1. Fe2Co3Al intermetallic (P4/mmm, #123): EAM (force field) bulk modulus B0 152 GPa
2. gallium aluminum arsenide GaAlAs2 (Cm, #8): PBE bulk modulus B0 64 GPa
3. In2SeS (R3m, #160): BLYP+D3 bulk modulus B0 33 GPa
4. tantalum vanadium carbide Ta2VC3 (P-3m1, #164): PBE bulk modulus B0 310 GPa
5. La2SSe2 (P-6m2, #187): PET-MAD-S 1.6 (machine-learned potential) bulk modulus B0 46 GPa
6. cubic perovskite strontium hafnate: SevenNet-0 (machine-learned potential) bulk modulus B0 168 GPa
7. A15 Nb3Pt (Pm-3n): r2SCAN+rVV10 bulk modulus B0 222 GPa
8. Pd2GeSi (P2_1/m, #11): MACE-MPA-0 (machine-learned potential) bulk modulus B0 125 GPa
9. tantalum niobium nitride Ta2NbN3 (P-62c, #190): PBEsol bulk modulus B0 319 GPa
10. InSn3 intermetallic (I4/mmm, #139): MACE-MPA-0 (machine-learned potential) (remark: doubtful: it relaxed to a cell whose proportions differ from the given one's by over 8%) bulk modulus B0 43 GPa
11. ruthenium cobalt silicide RuCoSi2 (P2_1, #4): SevenNet-0 (machine-learned potential) bulk modulus B0 193 GPa
12. magnesium tin oxide MgSn5O6 (Pmm2, #25): PBE+D3(BJ) bulk modulus B0 37 GPa
13. SnSi2Ge3N8 (Pm, #6): PET-OMAD-S (machine-learned potential) bulk modulus B0 146 GPa
14. K2Na2HCl3 (I4/mmm, #139): MACE-MPA-0 (machine-learned potential) bulk modulus B0 17 GPa
15. HfSiC2 (R3m): PET-MAD-S 1.6 (machine-learned potential) bulk modulus B0 158 GPa
16. ZrV3 intermetallic (Fm-3m, #225): PBE bulk modulus B0 144 GPa
17. alpha-tantalum: PBEsol bulk modulus B0 208 GPa [measured: bulk modulus = 190 GPa (adiabatic)]
18. barium strontium tin oxide BaSr3Sn4O8 (P1, #1): SevenNet-l3i5+D3(BJ) (machine-learned potential) bulk modulus B0 47 GPa
19. PdZnAl4 intermetallic (I422, #97): PET-OMAD-S (machine-learned potential) bulk modulus B0 102 GPa
20. CdZn3S3Se (Amm2, #38): PBE bulk modulus B0 60 GPa
21. AuAg9In2 (P4/mmm): PW91 bulk modulus B0 97 GPa
22. Cd4TeS3 (P-43m, #215): PET-OMat-S (machine-learned potential) bulk modulus B0 47 GPa
23. BaSrZrTiO6 (F-43m): rigid-ion Morse (force field) bulk modulus B0 171 GPa
24. Ta3Zr2NbSn2 (Pm): PET-MAD-S 1.6 (machine-learned potential) bulk modulus B0 129 GPa